First-principles data

| Formula | Space group | Case | Method | Result |
|---|---|---|---|---|
| La8AgCu2 | C2/m | (110)-oriented surface, 9.9 Å thick | PBEsol | electronic DOS in a window of about ±0.2 eV centered on the Fermi energy 1.251 states/eV per atom |
| Nb5V3C3N5 | P3m1 | substitutional Hf impurity at the Nb site (Hf_Nb) (site 1 of 5), Hf doping level: 20% | HSE06 | electronic DOS in a window of about ±0.4 eV centered on the Fermi energy 0.415 states/eV per atom |